Simulation summary

Al4Ni3Pt (space group P4/mmm), Ag at the Ni position (Ag_Ni) (site 2 of 2), 8.33% Ag doping / DFT (LDA) / DOS near EF (about ±0.4 eV) 0.392 states/eV per atom